Computed values

r²SCAN with HSE06 band edges gives Ta_i in cubic BP (remark: a lower state may be missing; spin-orbit coupling matters here, and is left out; less sure for a partly filled d or f shell) a transition level above valence band (+1/0) of 1.22 eV, a transition level below conduction band (+1/0) of 0.74 eV, a transition level above valence band (0/-1) of 1.58 eV and a transition level below conduction band (0/-1) of 0.38 eV.
PBEsol on rescaled r²SCAN geometries predicts that a free-standing 0.71 nm thick (100) film of CoSi2 (Fm-3m) (5 atomic layers, both faces Si-terminated, 300 K, current along [011]) (remark: not checked against measurements) has a ballistic conductance per width of 6.78 G₀/nm, a ballistic conductance per cross-sectional area of 0.742 ×10¹⁵ S/m², a ratio to the bulk's ballistic conductance per area of 0.922 and a ratio to the bulk's conductivity (at the same constant relaxation time) of 0.778.
transition-state theory on HSE06-D3(BJ)//r²SCAN+rVV10 gives the reaction O-[C2H6ClSi]* + Ru(EtCp)2 → O-Ru(EtCp)* + [C2H6ClSi]EtCp (Ru(EtCp)2 = bis(ethylcyclopentadienyl)ruthenium) at a full inhibitor layer of dichlorodimethylsilane (bound by SiMe2Cl2 + H* → SiC2H6Cl* + HCl; 2.8 per nm²), less one molecule per cell, on amorphous SiO2 with 4.1×10¹⁴ OH/cm² (cell footprint 1.45 nm², gas pressure set to 10 Pa) (remark: not checked against measurements; from a constrained structure, not a true saddle; one patch of a glass that a learned potential made; the slab has a lower form; with estimated vibrations) a log10 of the net rate per site in s⁻¹, ignoring competing reactions (150 °C) of -35.5, a log10 of the net rate per site in s⁻¹, ignoring competing reactions (250 °C) of -28.1 and a log10 of the net rate per site in s⁻¹, ignoring competing reactions (350 °C) of -23.1.
PBE0-D3(BJ) predicts that gaseous ScCp2(NMe2) has a dipole moment of 0.56 D, a HOMO energy of -5.54 eV, a computed HOMO-LUMO gap of 4.33 eV, a zero-point energy of 658.1 kJ/mol, a standard entropy at 298 K of 484 J/(mol K) and a harmonic wavenumber of the strongest infrared band of 2950 cm-1.
HSE06 on r²SCAN geometries predicts that an O atom (neighbours Ga at 1.84 Å (which has 3 O), Ga at 1.84 Å (4 O), Ga at 2.06 Å (5 O); 2.89 Å from the defect) at an O vacancy (charge +1; the missing O was bonded to 1 In and 2 Ga; nearest metals Ga at 1.5 Å, Ga at 1.8 Å, In at 2.2 Å, Ga at 3.4 Å and In at 3.4 Å) in non-crystalline In–Ga–Zn oxide with [In]:[Ga]:[Zn] = 1:4:1 (remark: not checked against measurements; a learned potential made the glass; this form is never the stable one in HSE06) has an isotropic ¹⁷O hyperfine coupling of -47.9 MHz, a principal ¹⁷O hyperfine value (smallest in size) of -37.9 MHz, a principal ¹⁷O hyperfine value (middle in size) of -38.7 MHz and a principal ¹⁷O hyperfine value (largest in size) of -66.9 MHz.
DFT-r2SCAN gives an In atom (bonded to 5 O; 3.24 Å from the defect) at an O vacancy holding two H (charge +2; as one H on metal and a hydroxyl; the missing O was bonded to 2 Ga and 1 Zn; nearest metals Ga at 1.8 Å, Zn at 1.9 Å, Ga at 2.0 Å, Ga at 3.2 Å and Ga at 3.4 Å) in non-crystalline In–Ga–Zn oxide with [In]:[Ga]:[Zn] = 1:1:4 (remark: such values missed their lab check, which had only other elements; a learned potential made the glass) a quadrupole coupling C_Q of ¹¹⁵In of -103 MHz and a field-gradient asymmetry η of 0.88.
r²SCAN+rVV10 gives the reaction [C4H9N]H* + Hf(NMe2)4 → [C4H9N]Hf(NMe2)3* + HNMe2 (Hf(NMe2)4 = tetrakis(dimethylamido)hafnium) at a full inhibitor layer of butylamine (bound by BuNH2 → C4H10N* + ½ H2; 2.5 per nm²) on bare (0001) face of ruthenium (A = 1.57 nm² per cell) (remark: not checked against measurements; the separated products may be too high) a reaction energy (from the separated reactants to the separated products) of 0.10 eV.
DFT-HSE06 predicts that wurtzite Zn0.67Mg0.33O doped with Hf (2.08% of cation sites), charge-compensated by cation vacancies (2.08% of cation sites) (fully relaxed, single Zn30Mg16HfO48 SQS) (remark: not checked against measurements) has a static permittivity perpendicular to c (at fixed strain) of 7.14 and a static permittivity along c (at fixed strain) of 9.16.
DFT-r2SCAN predicts that an O atom (bonded to 3 In and 1 Ga; 2.86 Å from the defect) at an O vacancy holding two H (charge 0; as two H on metals; the missing O was bonded to 2 Ga and 1 Zn; nearest metals Ga at 1.9 Å, Zn at 2.1 Å, Ga at 2.2 Å, In at 3.4 Å and Ga at 3.7 Å) in low-density amorphous InGaZnO4 (5.24 g/cm³) (remark: not checked against measurements; a learned potential made the glass; with the core hole its sign may differ) has an initial-state O 1s binding-energy shift (relative to its element's mean in the defect-free film) of -0.05 eV and an initial-state O 1s binding-energy shift (relative to the same atom without the defect) of -0.02 eV.
rev-vdW-DF2 predicts that an ordered monolayer of the phosphonic acid C12H27O3P (R-PO(OH)2 → RPO3* + H2, R = dodecyl) on bare Co(0001) (3.81 molecules per nm², 1 per cell) (remark: this kind of calculation missed its lab check; such changes were mostly too negative) has a change in work function on coating of -0.88 eV.
DFT-r2SCAN gives nitrogen-doped t-HfO2 (P42/nmc), anion-site dopant fraction 6.25%, compensating oxygen-vacancy fraction 3.12% of O sites (Hf32O58N4 periodic cell, no epitaxial constraint, relaxed lattice) (remark: the same calculation in r2SCAN+rVV10 missed its lab check; the tetragonal cell is distorted, and is tetragonal only on average) a mean static permittivity (at fixed strain) of 31.4, a lowest principal static permittivity (at fixed strain) of 20.6, a middle principal static permittivity (at fixed strain) of 35.8 and a highest principal static permittivity (at fixed strain) of 37.9.
r²SCAN+rVV10//rev-vdW-DF2 gives the loss of one H atom from adsorbed CH2C(O)CHNCH to the Cu(111) surface, leaving CH2C(O)CHNC* and H* (remark: not checked against measurements) a reaction energy (each species adsorbed separately) of -0.04 eV.
B2GP-PLYP-D3(BJ)//ωB97X-D3(BJ) predicts that the gas-phase dissociative ionization e⁻ + In(MeCp) → In + MeCp⁺ + 2 e⁻ (remark: not checked against measurements; a ground state's spin is unsure) has a thermochemical threshold energy at 0 K of 11.11 eV.
r²SCAN on HSE06 geometries gives Vac_O in rutile GeO2 (charge +1, spin 1/2, about C2v symmetry, nucleus: Ge with 5 O at 1.78 to 1.85 Å, 3.7 Å from the atom with the most spin) (remark: this charge is never the stable one; the isotropic part lacks core polarization) an isotropic ⁷³Ge hyperfine coupling a of -18.2 MHz and an axial ⁷³Ge hyperfine coupling b (A∥ = a + 2b) of -1.02 MHz.
DFT-r2SCAN gives Au on Si's site next to interstitial H in diamond cubic Si (Fd-3m) (net spin 1 μB at charge -1 and 0 μB at charge -2) (remark: one charge would lose its carrier to a band) a mass-weighted displacement ΔQ between the charge states (-1/-2) of 2.12 amu^½ Å and a largest displacement of an atom between the charge states (-1/-2) of 0.29 Å.
transition-state theory on r²SCAN+rVV10 predicts that one Cl2 molecule in organosilica glass (SiCOH) with Si:CH3 = 3:2 (model composition Si27C18O45H54) (bottleneck geometry for a single cell: centre to nearest atom of the empty glass 1.96 Å, shortest guest–glass separation Cl···H 2.62 Å) (remark: not checked against measurements; the glass is a bond-switching model; may hold only below about 10^5 Pa; for the intact gas, which may also react with the glass; a lower path may be missing; uncertain by an order of magnitude or more; a real film may be far more permeable) has a log10 of the permeability in mol/(m s Pa) (that cell's, dilute gas, 25 °C) of -18.0.
HSE06 band edges on the r²SCAN+rVV10 line-up gives tetragonal (P4mm) PbZr0.5Ti0.5O3(001) sandwiched between NbO2-terminated SrNbO3(001) electrodes under short-circuit conditions (17 cation planes thick, ending in PbO, ordered alloy, cubic perovskite SrNbO3 strained to fit the film, abrupt single-domain model) (remark: this method missed its lab check; sensitive to spin; carriers spilled into the film in r2SCAN+rVV10, so barriers and fields reflect a pinned band edge, not the interface) an electron barrier (interface that the polarization points away from) of 0.38 eV, an electron barrier (interface that the polarization points toward) of -0.09 eV, a hole barrier (interface that the polarization points away from) of 3.16 eV and a hole barrier (interface that the polarization points toward) of 3.63 eV.
HSE06-D3(BJ)//r²SCAN+rVV10 gives the ligand transfer F* + SiCl2(CH3)2 → Cl* + SiFCl(CH3)2, which hands Cl to a top Ti atom (originally bonded to 4 O and 2 F) on (101) facet of anatase TiO2, fluorinated with 10.3 F per nm² (surface area of 1.16 nm² per cell) (remark: r2SCAN+rVV10 missed its lab check on barriers; includes a rearrangement after desorption) an overall barrier (largest rise from any state to a later one, desorption included) of 1.40 eV.
scalar-relativistic r²SCAN gives an isolated system of one neutral nickel atom and one neutral xenon atom (different orbitals for different spins, lowest state found) an expectation value of S² (2.2 Å apart) of 2.01, an expectation value of S² (2.4 Å apart) of 2.01, an expectation value of S² (2.6 Å apart) of 2.01 and an expectation value of S² (2.8 Å apart) of 2.01.
HSE06-D3(BJ)//r²SCAN+rVV10 gives the reaction Hf(NMe2)4 → Hf(NMe2)3* + NMe2* (Hf(NMe2)4 = tetrakis(dimethylamido)hafnium) at a full inhibitor layer of (dimethylamino)trimethylsilane (bound by SiMe3(NMe2) + H* → SiC3H9* + C2H7N; 2.7 per nm²) on amorphous MoO3 with 4.1 OH per nm² (a model of molybdenum's native oxide) (1.46 nm² cell) (remark: not checked against measurements; a surface atom is drawn up, over an unknown barrier; one patch of a glass that a learned potential made) a reaction energy (from the separated reactants to the adsorbed products) of -0.14 eV.
DFT-HSE06 predicts that an O atom (bonded to 2 Si at 1.61 to 1.64 Å with an angle of 140°; 3.5 Å from the defect's centre; 0.8 Å into the amorphous SiO2 from the Si/SiO2 interface at the channel's lower face) at a Si dangling bond (backed by three Si) (charge 0; spin moment 1 μB; 0.7 Å into the Si from the Si/SiO2 interface at the channel's lower face) in a stack of HfO2/SiO2/Si(001) (remark: one small model of the interface) has an intrinsic-atomic-orbital (IAO) charge of O (ground state) of -0.90 e.
ωB97M-V//ωB97X-D3(BJ) predicts that the gas-phase dissociative ionization e⁻ + WF5(OSiMe3) → WF5 + OSiMe3⁺ (rearranged) + 2 e⁻ (remark: not checked against measurements) has a thermochemical threshold energy at 0 K of 10.50 eV.
HSE06//r²SCAN+rVV10 predicts that the reaction O(surface) + Cl2(g) → 2 Cl(surface) + 1/2 O2(g) on initially bare a-Al2O3 after replacement of 5.4 O/nm² with Cl (2 Cl per O replaced) (surface area of 1.11 nm² per cell) (remark: not checked against measurements; a rebuilt layer, which a real surface needn't reach; one patch of a glass that a learned potential made) has a mean reaction energy (from zero up to this coverage) of 0.07 eV.
harmonic transition-state theory on optB88-vdW//rev-vdW-DF2 gives the Co(CO)(NO)* fragmentation step giving Co(NO)* + CO* on a CoSi(100) slab with an Co/Si mixed termination (remark: the same calculation in rev-vdW-DF2 missed its lab check on barriers) a log10 of the forward rate constant in s⁻¹ (200 °C) of 9.2, a log10 of the forward rate constant in s⁻¹ (300 °C) of 9.9, a log10 of the forward rate constant in s⁻¹ (400 °C) of 10.4 and a log10 of the backward rate constant in s⁻¹ (300 °C, per site at unit coverages) of 10.8.